First-principles data

At the DFT (r2SCAN) level, the Li_i× defect in LaOH [F-43m] (supercell of 24 atoms) shows a theoretical largest eigenvalue gap in the neighborhood of the Fermi level of 3.118 eV and a theoretical E_gap (HOMO-LUMO) of 0.000 eV.
According to HSE06+D3(BJ), P substituting for S (site 1 of 3) in Ga4TeS3 [Cm] (1 in 12) has a substitutional energy of 1.95 eV.
At the v2-sregTM level, Co8PdPtNi4 [Pm] shows an electronic density of states near the Fermi level (within about 0.4 eV) of 1.080 states/eV per atom, a near-E_F spin polarization of -70.71 % and a highest spin moment of any atom of 1.870 μ_B.
At the TASK level, the (001) face of Pd2AuCu2 [C2/m] (8.6-Å-thick slab) shows a workfunction of 4.05 eV.
According to MACE-MPA-0 (machine-learned potential), the V_Cu× defect in TaPt9Cu2 [P4/mmm] (supercell size: 24 atoms, reference: pure elements) has an E_f of 1.09 eV.
At the hybrid DFT (HSE06) level, GaAl4As3Sb2 [I-4m2] shows a theoretical band gap E_g of 1.53 eV.
According to DFT-PBEsol, the (11-20) face of Ti4C3Bi [R-3m] (4.7-Å-thick slab) has a workfunction of 3.93 eV.
At the rev-vdW-DF2 level, an atomically thin sheet of ordered WSe1.5Te0.5 [Pm] (layer count 1) shows a formation energy of -0.30 eV atom⁻¹.
According to hybrid DFT (HSE06), the Sb_Ta× defect in Ta6GaSb [Pm-3] (supercell of 32 atoms) has an electronic density of states near the Fermi level (within about 0.4 eV) of 0.551 states/eV per atom.
According to DFT (r2SCAN), the (100) face of Mn2Fe5 [P-1] (8.7-Å-thick slab) has a workfunction of 4.08 eV.
According to DFT-PBEsol, the N_i× defect in Mg6Pd5Sn [C2/m] (supercell size: 24 atoms, reference: pure elements) has an E_f of 0.75 eV.
According to DFT (r2SCAN), MgSc3Au2 [Pmc2_1] has an electronic density of states near the Fermi level (within about 0.4 eV) of 0.626 states/eV per atom.
At the SOGGA level, K substituting for La (next to 4 Cu, 10 Ge and 1 Pt) in La2PtCuGe4 [C2] (1 in 8) (remark: doubtful: it includes the strain energy of another functional's geometry) shows a substitutional energy of 2.91 eV.
At the hybrid DFT (HSE06) level, BaSrCrO4 [P21/m] shows a cell volume per atom of 17.1 Å³/atom.
According to optB88-vdW, the (101) face of Pt3Cu4 [I4/mmm] (8.2-Å-thick slab) has a workfunction of 5.17 eV.
At the DFT-PBEsol level, As substituting for Mn in AlB2-type MnB2 [P6/mmm] (1 in 8) (remark: not the ground state; doubtful: it relaxed to a cell whose proportions differ from the given one's by over 8%) shows a substitutional energy of 5.46 eV.